Crystal  Space group  System  Method  Remark  A_iso(²⁵Mg) [MHz]  Dipolar hyperfine constant b(²⁵Mg) with A∥ = a + 2b [MHz]
GaInO4Zn  #10  Mg_Zn-Zn_Ga associate, Ga and Zn ordered in rows, charge 0, spin 1/2, about C1 symmetry, nucleus: Mg with 5 O at 1.96 to 2.10 Å, part of the defect, 2.04 Å from the atom with the most spin  HSE06 hybrid DFT  the isotropic part lacks core polarization  2.79  -0.25
periclase (MgO)  -  v_Mg defect, charge +1, spin 3/2, about C2v symmetry, nucleus: Mg with 6 O at 2.06 to 2.13 Å, 2.12 Å from the atom with the most spin, mean of 2 alike  r²SCAN on HSE06 geometries  HSE06, which gave the structure, may spread the hole too far; the isotropic part lacks core polarization  1.21  0.05
beta-N4Si3  -  Mg_Si defect, charge -1, spin 1/2, about Cs symmetry, nucleus: Mg with 4 N at 1.93 to 2.01 Å, part of the defect, 2.01 Å from the atom with the most spin  r²SCAN on HSE06 geometries  the isotropic part lacks core polarization  2.60  -0.14
diamond (C)  -  Mg_C defect, charge +1, spin 3/2, about Td symmetry, nucleus: Mg with 12 C at 1.87 to 2.56 Å, part of the defect, 1.87 Å from the atom with the most spin  PBEsol on HSE06 geometries  the isotropic part lacks core polarization  4.88  0.00
m-HfO2  -  Mg_Hf-v_O associate, charge -1, spin 1/2, on the O site with 3 Hf at a mean 2.08 Å, about C1 symmetry, nucleus: Mg with 6 O at 2.03 to 2.33 Å, part of the defect, 4.15 Å from the atom with the most spin  PBEsol on HSE06 geometries  the isotropic part lacks core polarization  -5.25  -0.48
alpha-Al2O3  R-3c  Mg on Al's site next to a vacancy of Al, charge -1, spin 1/2, about C1 symmetry, nucleus: Mg with 5 O at 1.90 to 2.07 Å, part of the defect, 3.74 Å from the atom with the most spin  PBEsol on HSE06 geometries  the ground state is unsure; the isotropic part lacks core polarization  0.12  -0.07
alpha-quartz O2Si  #154  Mg_Si-N_O associate, charge +1, spin 1, about C1 symmetry, nucleus: Mg with 4 O at 1.84 to 2.19 Å, part of the defect, 3.49 Å from the atom with the most spin  PBEsol on HSE06 geometries  the isotropic part lacks core polarization  0.17  -0.10
bixbyite In2O3  Ia-3  Mg on In's site, charge 0, spin 1/2, on the In site with 6 O at a mean 2.19 Å, about C2 symmetry, nucleus: Mg with 6 O at 2.09 to 2.17 Å, part of the defect, 2.09 Å from the atom with the most spin  r²SCAN on HSE06 geometries  a lower, rearranged state exists; the isotropic part lacks core polarization  3.72  0.14
wurtzite GaN  P63mc  Mg on Ga's site next to a vacancy of N, charge +1, spin 1/2, about Cs symmetry, nucleus: Mg with 3 N at 1.99 to 2.01 Å, part of the defect, 3.44 Å from the atom with the most spin  HSE06 hybrid DFT  this charge is never the stable one; the isotropic part lacks core polarization  -4.69  -1.39
4H-CSi  #186  Mg_Si-v_Si associate, 4H polytype, charge +1, spin 3/2, on the quasi-cubic site of Si and the quasi-cubic site of Si, about C1 symmetry, nucleus: Mg with 4 C at 2.10 to 2.49 Å, part of the defect, 3.6 Å from the atom with the most spin  r²SCAN on HSE06 geometries  a state with opposed spins is lower; the ground state is unsure; the isotropic part lacks core polarization  2.14  -0.96
rutile O2Sn  #136  Mg_Sn defect, charge +1, spin 3/2, about Cs symmetry, nucleus: Mg with 6 O at 1.96 to 2.22 Å, part of the defect, 2.18 Å from the atom with the most spin  DD-PBE0 on HSE06 geometries  a lower, rearranged state exists; the ground state is unsure; the isotropic part lacks core polarization  1.60  0.04
HfO4Zr  #7  Mg_Hf defect, polar orthorhombic phase, Hf and Zr in alternate (001) planes, charge -1, spin 1/2, about C1 symmetry, nucleus: Mg with 6 O at 2.10 to 2.21 Å, part of the defect, 2.11 Å from the atom with the most spin  HSE06 hybrid DFT  the isotropic part lacks core polarization  2.68  -0.25
tetragonal SrTiO3  I4/mcm  Mg on Ti's site, charge -1, spin 1/2, about C1 symmetry, nucleus: Mg with 6 O at 2.02 to 2.10 Å, part of the defect, 2.1 Å from the atom with the most spin  r²SCAN on HSE06 geometries  this charge is never the stable one; some of the distortion may be the host's own; the isotropic part lacks core polarization  0.66  -0.37
wurtzite ZnO  P63mc  Mg on Zn's site next to a vacancy of Zn, charge +1, spin 3/2, about Cs symmetry, nucleus: Mg with 4 O at 1.92 to 1.98 Å, part of the defect, 4.74 Å from the atom with the most spin  DD-PBE0 on HSE06 geometries  the isotropic part lacks core polarization  0.28  -0.04